Calculated properties

Within RPBE//r2SCAN+rVV10, the etch step (*N)(*O)2Si(NH2) + HF(g) + NH3(g) → (*O)2SiF(NH2) + *NH + NH3(g) (HF breaking the Si-N back bond, with NH3 as the proton's relay) on NH2/OH/NH-terminated a-Si2N2O (1.7, 3.4 and 3.4 groups/nm², respectively) (1.18 nm² slab cell, reaction at the Si with starting bonds of 1.63 and 1.64 Å to O and 1.71 and 1.72 Å to N, of which the 1.72 Å one is cleaved) (remark: r2SCAN+rVV10 missed its lab check on barriers; a higher saddle may lie on the way; its edge-sharing tetrahedra may be unusually reactive; one patch of a glass that a learned potential made; one site of one small amorphous model; the surface is metastable, as it has a lower form) is found to have a saddle-point energy relative to the separated-reactant asymptote of 0.63 eV and a reverse barrier height (from an intermediate state) of 1.18 eV.
A tantalum substitutional on aluminum in alpha-aluminium oxide (charge -1, spin 3/2, about C3 symmetry, nucleus: Ta with 6 O at 2.11 to 2.16 Å, part of the defect and with the most spin) was studied in HSE06, where its integrated spin magnetization in the atom's Voronoi volume equals 2.045 electrons, its PAW-sphere s spin population of the atom equals 0.204 electrons, its spin-up minus spin-down p occupation in the atom's PAW sphere equals 0.001 electrons, its integrated d spin density inside the atomic PAW sphere equals 1.983 electrons and its f-electron spin density integrated over the atomic PAW sphere equals 0.002 electrons.
In on Zr's site in monoclinic ZrO2 (P21/c) (charge 0, spin 1/2, about C1 symmetry, nucleus: Zr with 7 O at 2.06 to 2.28 Å, 2.13 Å from the atom with the most spin) was studied in PBEsol on HSE06 geometries (remark: a lower, rearranged state exists; the isotropic part lacks core polarization), where its Zr-91 spin-dipolar hyperfine constant A_dip (A∥ = A_iso + 2A_dip) equals 0.28 MHz.
the dissociation of adsorbed SiBr3CH3 to adsorbed SiBr3 and CH3 on Si-terminated HfSi(210) (lattice constants b < c < a) was studied in r2SCAN+rVV10//rev-vdW-DF2 (remark: the same calculation in rev-vdW-DF2 missed its lab check; the path may rise further; only an estimate, as no saddle converged; further bonds break past the saddle), where its forward barrier Ea,fwd, referenced to the adsorbed reactant equals 0.12 eV and its Ea,app (from the gas-phase reactant) equals -0.80 eV.
TS3 for Si–O bond cleavage in Si(OSiH3)(OH)2-OSiH3 (SiO2 cluster model) by aqueous HF2⁻ (4 further explicit waters, etchant at 1 mol/L, associative path; at this point: Si-O breaks) was studied in ωB97M-V/SMD//B3LYP-D4, where its Wiberg bond index of the Si–O bond to the leaving group equals 0.21, its net atomic charge of the silicon centre from intrinsic atomic orbitals equals 1.93 e and its intrinsic atomic orbital (IAO) charge of the departing oxygen equals -0.87 e.
Within r2SCAN, a Ga atom (bonded to 4 O; 3.05 Å from the defect) at interstitial H (charge +1; as a hydroxyl; nearest metals Ga at 2.4 Å, Ga at 2.5 Å, Ga at 2.5 Å, Zn at 3.0 Å and Ga at 3.1 Å) in Ga-Zn-O in the amorphous phase (Ga:Zn at. ratio 5:1) (remark: such values missed their lab check; a learned potential made the glass) is found to have a gallium-71 quadrupolar coupling C_Q of -11.6 MHz and an asymmetry parameter η of the electric field gradient tensor of 0.87.
Within HSE06 on r2SCAN geometries, a Ga atom (bonded to 4 O; 3.83 Å from the defect) at interstitial H (charge -1; as H on metal; nearest metals Zn at 1.7 Å, Zn at 1.8 Å, Zn at 2.3 Å, Zn at 2.4 Å and Zn at 2.7 Å) in Ga-Zn-O in the amorphous phase (Ga:Zn at. ratio 1:1) (remark: such values missed their lab check; a learned potential made the glass; usually not the lowest form at this charge; includes a lasting rearrangement of the glass) is found to have a gallium-71 quadrupolar coupling C_Q of -20.1 MHz.
3C-SiC (F-43m) with Pb on 1.56% of the C sites (7.6×10²⁰ cm⁻³) (periodic array of neutral dopants, at the undoped r2SCAN lattice, no spin-orbit coupling) was studied in HSE06 on r2SCAN geometries (remark: not checked against measurements), where its doping-induced valence band edge shift (aligned at the host cores) equals -0.134 eV, its valence-band-edge spectral weight after doping equals 85 %, its proportion of the VBM wavefunction residing on Pb equals 1.0 %, its doping-induced conduction band edge shift (aligned at the host cores) equals -0.032 eV, its unfolded spectral weight of the conduction band minimum equals 97 % and its CBM weight on Pb equals 2.0 %.
Within binary-encounter-Bethe (BEB) theory on Hartree-Fock orbitals with an ωB97M-V threshold, gaseous YCp2H (name: bis(cyclopentadienyl)hydridoyttrium) (remark: not checked against measurements) is found to have a total cross section for ionization by electron impact at 10 eV of 1.11 Å², a total cross section for ionization by electron impact at 12 eV of 3.13 Å², a total cross section for ionization by electron impact at 15 eV of 5.83 Å², a total cross section for ionization by electron impact at 20 eV of 11.2 Å², a total cross section for ionization by electron impact at 30 eV of 18.9 Å² and a total cross section for ionization by electron impact at 50 eV of 25.1 Å².
An Al atom (in C2H5Al; bonded to C, and to 2 N and Ga of the surface) of reacted AlEt3 (split into C2H5Al (on Ga and N) and 2 × C2H5 (on Ga)) on clean GaN(10-10) (areal coverage of 1.01 per square nanometer) was studied in HSE06 ΔSCF on r2SCAN+rVV10 geometries (remark: not checked against measurements; other products may be lower), where its aluminum 2p3/2 binding energy minus that of aluminum bonded to 3 carbon atoms in gaseous AlEt3 equals 0.20 eV.
Within optB88-vdW on rev-vdW-DF2 geometries, an ordered monolayer of the phosphonic acid C6H7O3P (R-PO(OH)2 → RPO3H* + ½ H2, R = phenyl) on unpassivated tetragonal W2N(001) slab with the β-Mo2N structure (packing density 3.64 molecules/nm², 2 per supercell) (remark: not checked against measurements; the uncoated surface has a lower, rebuilt form) is found to have a reaction energy per molecule relative to the uncoated surface and gas-phase molecules (negative = favorable) of -4.02 eV.
Within LAK on r2SCAN geometries, an O atom (bonded to 1 Ga and 3 Zn; 2.91 Å from the defect) at an O vacancy holding one H (charge +1; as H on metal; the missing O was bonded to 1 Ga and 3 Zn; nearest metals Zn at 1.8 Å, Zn at 1.9 Å, Zn at 2.8 Å, Ga at 3.0 Å and Zn at 3.2 Å) in Ga-Zn-O in the amorphous phase (Ga:Zn at. ratio 1:2) (remark: such values missed their lab check; a learned potential made the glass; includes a lasting rearrangement of the glass; the sign means little, as η is near 1) is found to have a ¹⁷O quadrupolar coupling constant C_Q of 3.20 MHz.
An O atom (neighbours Ga at 1.86 Å (which has 4 O), Zn at 2.01 Å (4 O), Zn at 2.06 Å (4 O), Zn at 2.15 Å (4 O); 2.42 Å from the defect) at an O vacancy (charge +2; the missing O was bonded to 2 Ga and 1 Zn; nearest metals Zn at 1.9 Å, Ga at 2.5 Å, Ga at 2.8 Å, Ga at 2.8 Å and Ga at 3.2 Å) in Ga-Zn-O in the amorphous phase (Ga:Zn at. ratio 2:1) (broadening = 1 eV, energy calibrated to expt. ZnO peak) was studied in r2SCAN with a full core hole (remark: not checked against measurements; a learned potential made the glass), where its oxygen K-edge photoabsorption cross section at peak 1 of 3 equals 1.18 Mb, its σ_abs at O K-edge peak 2 of 3 equals 1.17 Mb and its O K-edge XAS peak height (absolute cross section, 3rd of 3 peaks) equals 0.53 Mb.
Within PBEsol ΔSCF on HSE06 geometries, an O atom (bonded to 3 Hf at 2.04 to 2.11 Å; 3.1 Å from the defect's centre; 2.1 Å into the amorphous HfO2 from the interface) at interstitial H (charge -1; 5.2 Å into the amorphous HfO2 from the interface) in a stack of all-amorphous HfO2-on-SiO2 stack (remark: atoms' shifts narrowly missed their lab check; one small model of the interface; includes a wider rearrangement of the stack) is found to have a core-level shift (CLS) of O 1s from its mean binding energy inside the pristine (defect-free) amorphous HfO2 of -0.25 eV, an O 1s binding energy shift due to initial-state effects, relative to the line averaged over the interior of the amorphous HfO2 before the defect is introduced of -0.31 eV and a screening contribution to the O 1s binding-energy shift with respect to the average inside the a-HfO2 without the defect of 0.06 eV.
MgZnO2 (Pmc21) with Zr replacing 6.25% of the Mg atoms, i.e. 1.3×10²¹ Zr atoms per cm³ (chemically ordered alloy, periodic neutral impurities, r2SCAN lattice of the undoped host, spin-orbit coupling neglected) was studied in LAK on r2SCAN geometries (remark: not checked against measurements), where its second Zr d level from the bottom in the conduction band, centroid E − E_VBM equals 5.94 eV, its lower edge of the second-lowest Zr d resonance in the conduction band relative to the valence band maximum equals 5.61 eV, its highest energy of the second Zr d-like level from the bottom in the conduction band above the top of the valence band equals 6.63 eV, its filling of the second-lowest Zr d level in the conduction band equals 0.0 % and its Zr character of the second-lowest Zr d resonance in the conduction band equals 43 %.
the gas-phase reaction RuOF4 + (CH3)3CNH2 → RuO((CH3)3CNH)F3 + HF was studied in ωB97X-D3(BJ), where its r_Ru–N (new bond in product 1) equals 1.81 Å, its Ru–N Mayer bond order in the first product (new bond) equals 1.24, its q_Hirshfeld(Ru) in product 1 equals 0.90 e, its distance between the newly bonded H and F atoms in the second product equals 0.93 Å and its Mayer's bond order for the new hydrogen-fluorine bond in the second-listed product equals 0.97.